{"formula": "w-AlN", "case": "Mg_Al defect, charge 0, spin 1/2, about C3v symmetry", "xc": "PBEsol on HSE06 geometries", "total net spin on aluminum atoms [electrons]": 0.02, "total net spin on magnesium atoms [electrons]": 0.02, "total net spin on nitrogen atoms [electrons]": 0.97}
{"formula": "α-Al2O3", "sg": "#167", "case": "O_i-O_i associate, charge +2, spin 1, about C1 symmetry", "xc": "PBEsol on HSE06 geometries", "total net spin on aluminum atoms [electrons]": 0.00, "total net spin on oxygen atoms [electrons]": 2.00}